Crystal	Space group	Theory	Linear thermal expansion coefficient α$_{c}$ at 300 K calculated with a machine learning interatomic potential [×10⁻⁶ K⁻¹]
cobalt monoboride (CoB)	Pnma, No. 62	a learned potential, quasi-harmonic to first order, on a structure that the potential relaxed and DFT didn't	9.6
spinel ZnGa2O4	Fd-3m	a learned potential, quasi-harmonic to first order, on a structure that the potential relaxed and DFT didn't	6.2
TaPt$_{3}$	Pmmn, No. 59	a learned potential, quasi-harmonic to first order, on a structure that the potential relaxed and DFT didn't	8.4
half-Heusler ZrIrAs	-	a learned potential, quasi-harmonic to first order, on a structure that the potential relaxed and DFT didn't	6.2
β-zinc tetraborate	-	a learned potential, quasi-harmonic to first order, on a structure that the potential relaxed and DFT didn't	3.6
Ti3Sn	Pm-3m	a learned potential, quasi-harmonic to first order, on a structure that the potential relaxed and DFT didn't	9.4